Calculations on monoclinic Zr3CoAu (C2/m, No. 12) with r2SCAN yield a net spin moment of 0.00 μB per atom.
With r2SCAN, we obtain for orthorhombic Ti3Ir2Zn2 (Cmmm, No. 65) a net spin moment of 0.00 μB per atom.
With r2SCAN, we obtain for tetragonal Y8In (I4/mmm, No. 139) a net spin moment of 0.00 μB per atom.
Calculations on tetragonal SrAgF4 (I4_1/a, No. 88) with r2SCAN yield a net spin moment of 0.00 μB per atom.